Simulation summary

Compound & Case & Method & Remark & Result \\
\hline
single hydrogen atom at an oxygen vacancy site in amorphous In-Ga-Zn oxide, cation ratio In:Ga:Zn = 1:3:2 & mean over 3 sites with 2 In + 1 Ga + 1 Zn around the site, Fermi level at the conduction band minimum, against ½O2 and ½H2 & HSE06 & a learned potential made the glass; not checked against measurements; some of its traps are shallow in r2SCAN, and may ionise in a larger cell & formation energy of the defect in the -1 charge state 4.17 eV \\
O-site N in amorphous In-Zn mixed oxide ([In]:[Zn] = 1:3) & at an O site originally bonded to Zn at 1.93 Å, Zn at 1.96 Å, In at 2.17 Å, Zn at 2.19 Å, Fermi level at the conduction band minimum, against ½N2 and ½O2 & HISS & a learned potential made the glass; not checked against measurements, and a related check on crystals missed; a single hole may be bound too weakly; one site in one model & formation energy of the defect in the 0 charge state 4.56 eV \\